Simulation summary

Q: What does rev-vdW-DF2 give for CH2CHCCH2(a) → CH2CCHCH(a) + H(a) on the Ru(10-15) facet (remark: this method missed its lab check)?
A: The activation energy (E_a) relative to the adsorbed reactant state is 0.31 eV.

Task: estimate the r2SCAN+rVV10//rev-vdW-DF2 result for the surface reaction Mo(acac)2(ads) → Mo(acac)(ads) + acac(ads) on Mo(110) (acac: acetylacetonate) (remark: the same calculation in rev-vdW-DF2 missed its lab check; only an estimate, as no saddle converged).
Answer: activation energy (E_a) relative to the adsorbed reactant state 1.99 eV

Task: estimate the r2SCAN+rVV10//rev-vdW-DF2 result for the reaction cyclo[CCH2CH2CHCCHCH2CH]* → cyclo[CCCH2CH2CCHCH2CH]* + H* on Ir(111) (remark: the same calculation in rev-vdW-DF2 missed its lab check).
Answer: activation energy (E_a) relative to the adsorbed reactant state 0.21 eV

Task: estimate the RPBE//rev-vdW-DF2 result for N2H4(ads) → NH2NH(ads) + H(ads) on Rh(211) at a NH precoverage of 9.4 nm⁻² (supercell area of 1.07 nm²) (remark: the surface itself rearranges).
Answer: activation energy (E_a) relative to the adsorbed reactant state 1.20 eV, activation barrier for the back reaction starting from separately adsorbed products 1.09 eV, E_a,app (from the gas-phase reactant) 1.17 eV and ΔE_TS relative to the clean surface (gas-phase reference for both) 1.25 eV

Task: estimate the r2SCAN+rVV10//rev-vdW-DF2 result for the reaction Rh(CH2CHCH)* → Rh* + CH2CHCH* on Al/Rh-terminated RhAl(110) (remark: the same calculation in rev-vdW-DF2 missed its lab check).
Answer: activation energy (E_a) relative to the adsorbed reactant state 0.96 eV